| Compound | Symmetry | Functional | Remark | avg. Fermi velocity vF [10⁵ m/s] |
|---|---|---|---|---|
| TiNi2Pt | P4/mmm, No. 123 | N12 | - | 2.021 |
| NbPt | R-3m, No. 166 | vdW-DF-cx | doubtful | 5.796 |
| V2CrFe | Fm-3m | HSE06 | doubtful | 4.195 |
| PdTe | F-43m, No. 216 | optB88-vdW | doubtful | 6.653 |